{"formula": "Ag2HgSeI2", "sg": "Cmc21, No. 36", "xc": "DFT (PBEsol)", "mean electron mass [m_e]": 0.20}
{"formula": "TlAsS2", "sg": "P-1", "case": "sheet, 1 layer", "xc": "SG4", "mean electron mass [m_e]": 0.84}
{"formula": "CdHgTe2", "sg": "P21/c", "case": "sheet, 2 layers", "xc": "GAM", "mean electron mass [m_e]": 0.14}
{"formula": "BiSbSe3", "sg": "Pmn21, No. 31", "xc": "SG4", "mean electron mass [m_e]": 0.32}
{"formula": "TaRuFeAl", "sg": "F-43m, No. 216", "xc": "HISS", "mean electron mass [m_e]": 0.25}
{"formula": "In2Al3GaP6", "sg": "Cm", "xc": "DFT (r2SCAN)", "remark": "doubtful", "mean electron mass [m_e]": 0.26}
{"formula": "MgZn2Se3", "sg": "I-4m2, No. 119", "xc": "r2SCAN+D3(BJ)", "mean electron mass [m_e]": 0.16}
{"formula": "MgZn3W4N8", "sg": "C2/m, No. 12", "xc": "DFT (PBEsol)", "remark": "doubtful", "mean electron mass [m_e]": 0.50}